## pyrochlore Lu2Mn2O7
r2SCAN+U results
average Bader volume of Lu: 11.4 Å^3
average Bader volume of Mn: 6.8 Å^3
average Bader volume of O: 11.7 Å^3

## hexagonal CeIr5 in P6/mmm, hexagonal
r²SCAN results
average Bader volume of Ce: 18.1 Å^3
average Bader volume of Ir: 17.2 Å^3

## orthorhombic SrPdSn2 in Cmcm, orthorhombic
r²SCAN results
average Bader volume of Sr: 20.3 Å^3
average Bader volume of Pd: 23.4 Å^3
average Bader volume of Sn: 29.1 Å^3

## Ba8Bi4OF2 in I4/mmm
r2SCAN+rVV10 results
average Bader volume of Ba: 29.4 Å^3
average Bader volume of Bi: 60.8 Å^3
average Bader volume of O: 17.4 Å^3
average Bader volume of F: 14.0 Å^3

## cubic Pd6Ag2S in Fm-3m, cubic
r²SCAN results
average Bader volume of Pd: 16.4 Å^3
average Bader volume of Ag: 17.1 Å^3
average Bader volume of S: 11.7 Å^3

## triclinic Li4MoO5 in P-1, triclinic
r²SCAN results
average Bader volume of Li: 2.9 Å^3
average Bader volume of Mo: 8.4 Å^3
average Bader volume of O: 13.6 Å^3

## MgCrSF5 in P-1
r2SCAN+U results
average Bader volume of Mg: 4.7 Å^3
average Bader volume of Cr: 7.9 Å^3
average Bader volume of S: 22.8 Å^3
average Bader volume of F: 14.4 Å^3

## orthorhombic BaAgAuTe2 in Cmme, orthorhombic
r2SCAN+rVV10 results
average Bader volume of Ag: 21.1 Å^3
average Bader volume of Ba: 28.5 Å^3
average Bader volume of Au: 26.3 Å^3
average Bader volume of Te: 36.3 Å^3

## orthorhombic SrIr2Al3 in Cmcm, orthorhombic
r²SCAN results
average Bader volume of Sr: 19.5 Å^3
average Bader volume of Ir: 33.0 Å^3
average Bader volume of Al: 9.4 Å^3

## tetragonal LiFe2F6 in P42nm, tetragonal
r2SCAN+U results
average Bader volume of Li: 3.0 Å^3
average Bader volume of Fe: 8.4 Å^3
average Bader volume of F: 13.5 Å^3

## monoclinic RuSe2 in C2/m, monoclinic
r2SCAN+rVV10 results
average Bader volume of Ru: 14.1 Å^3
average Bader volume of Se: 23.8 Å^3

## tetragonal BaPd2GaSn in P4/nmm, tetragonal
r²SCAN results
average Bader volume of Ba: 25.8 Å^3
average Bader volume of Pd: 23.7 Å^3
average Bader volume of Ga: 18.2 Å^3
average Bader volume of Sn: 24.0 Å^3

## tetragonal ScZnSn2 in P4/mmm, tetragonal
r²SCAN results
average Bader volume of Sc: 12.5 Å^3
average Bader volume of Zn: 18.5 Å^3
average Bader volume of Sn: 26.9 Å^3

## monoclinic RbSeO2Cl in P21/m, monoclinic
r²SCAN results
average Bader volume of Rb: 27.8 Å^3
average Bader volume of Se: 17.9 Å^3
average Bader volume of Cl: 32.1 Å^3
average Bader volume of O: 19.7 Å^3

## tetragonal YIrPtSi2 in P4/nmm, tetragonal
r²SCAN results
average Bader volume of Y: 14.5 Å^3
average Bader volume of Ir: 22.0 Å^3
average Bader volume of Pt: 25.5 Å^3
average Bader volume of Si: 10.9 Å^3

## KTlAl2Cl8 in R-3
r2SCAN+rVV10 results
average Bader volume of K: 22.3 Å^3
average Bader volume of Tl: 32.5 Å^3
average Bader volume of Al: 4.5 Å^3
average Bader volume of Cl: 34.1 Å^3

## rhombohedral Ca3YRh8 in R3m, rhombohedral
r²SCAN results
average Bader volume of Ca: 12.5 Å^3
average Bader volume of Y: 14.8 Å^3
average Bader volume of Rh: 19.8 Å^3

## monoclinic La2(SeO4)3 in C2/c, monoclinic
r²SCAN results
average Bader volume of La: 18.1 Å^3
average Bader volume of Se: 8.4 Å^3
average Bader volume of O: 16.7 Å^3

## BaSr14Mg in Amm2
r²SCAN results
average Bader volume of Ba: 48.2 Å^3
average Bader volume of Sr: 53.3 Å^3
average Bader volume of Mg: 78.4 Å^3

## rhombohedral Au4In2Sn in R-3m, rhombohedral
r²SCAN results
average Bader volume of Au: 24.5 Å^3
average Bader volume of In: 18.4 Å^3
average Bader volume of Sn: 19.9 Å^3

## BiMoS in C2/m
r2SCAN+rVV10 results
average Bader volume of Bi: 29.5 Å^3
average Bader volume of Mo: 14.8 Å^3
average Bader volume of S: 21.5 Å^3

## monoclinic Y2Nb3Si4 in P21/c, monoclinic
r²SCAN results
average Bader volume of Y: 14.8 Å^3
average Bader volume of Nb: 16.4 Å^3
average Bader volume of Si: 20.9 Å^3

## monoclinic FeMoF5 in C2/c, monoclinic
r2SCAN+U results
average Bader volume of Fe: 10.5 Å^3
average Bader volume of Mo: 13.2 Å^3
average Bader volume of F: 15.4 Å^3

## rhombohedral CePtAl4Ge2 in R-3m, rhombohedral
r²SCAN results
average Bader volume of Ce: 22.2 Å^3
average Bader volume of Pt: 39.9 Å^3
average Bader volume of Al: 8.0 Å^3
average Bader volume of Ge: 33.8 Å^3